We ran r2SCAN with HSE06 band edges on a silver-on-mercury antisite (Ag_Hg) in Ag2HgSiS4 [Pmn2_1, No. 31] and found that its (0/1−) acceptor level above the valence band is 0.07 eV and its (0/1−) acceptor level below the conduction band is 1.58 eV.
When a molybdenum-on-magnesium antisite (Mo_Mg) in β-magnesium molybdate (4i site at (0.2, 0, 0.36), under the growth conditions most favorable for the defect) is calculated with r2SCAN with HSE06 band edges (remark: further charges may be stable), the ΔHf (EF = E_VBM + Eg/2) is 0.48 eV.